First-principles data

When KAgTeS3 (P21/c) is calculated with r2SCAN+rVV10, the magnetic moment is 0.00 μB per atom.
When the (0001) face of InSeBr (R3m, no. 160) is calculated with r2SCAN+rVV10, the surface formation energy is 0.11 J m⁻².